Calculated properties

HSE06 on r2SCAN geometries predicts that an In atom (neighbours O at 2.05, 2.10, 2.13, 2.18 and 2.28 Å; nearest metal Zn at 3.01 Å; 4.69 Å from the defect) at an O vacancy (charge +1; the missing O was bonded to 3 In and 1 Zn; nearest metals Zn at 1.8 Å, In at 2.2 Å, In at 2.4 Å, In at 2.5 Å and Zn at 3.0 Å) in InGaZnO4 in the amorphous phase (remark: a learned potential made the glass; this form is never the stable one in HSE06) has an atomic s spin population ρs in the PAW sphere of 0.002 electrons, a p contribution to the atom's net spin in its projector augmented-wave (PAW) sphere of 0.001 electrons and a l = 2 spin population in the atom's PAW augmentation sphere of 0.001 electrons.